{"formula": "Au₄TiS₄", "sg": "I4̄2m", "xc": "DFT (PBEsol)", "formation enthalpy [eV per atom]": -0.27}
{"formula": "CuIn", "sg": "Pm-3m", "xc": "DFT (PBEsol)", "formation enthalpy [eV per atom]": 0.12}
{"formula": "TiSi₅C₅Sn", "sg": "P3m1", "xc": "DFT (PBE)", "remark": "doubtful: it includes the strain energy of another functional's geometry", "formation enthalpy [eV per atom]": -0.04}
{"formula": "PtPdTe₂S₂", "sg": "P2/m", "xc": "r2SCAN+rVV10", "remark": "doubtful: it includes the strain energy of another functional's geometry", "formation enthalpy [eV per atom]": -0.39}